formula	functional	remark	harmonic free energy of adsorption at 10 Pa (200 °C) [eV]	harmonic free energy of adsorption at 10 Pa (300 °C) [eV]	harmonic free energy of adsorption at 10 Pa (400 °C) [eV]
CH₃I on Mo(111)	rev-vdW-DF2	this method missed its lab check on binding energies	-0.06	0.16	0.37
SiH₃Br* on Si-terminated t-MoSi₂(112)	r²SCAN+rVV10//rev-vdW-DF2	the same calculation in rev-vdW-DF2 missed its lab check on binding energies	0.71	0.93	1.15
cyclo[CH(CH(CH3)2)CH2CH2CH(CH3)CH2CH2] adsorbed on Ru(0001)	rev-vdW-DF2	this method missed its lab check on binding energies	0.11	0.38	0.64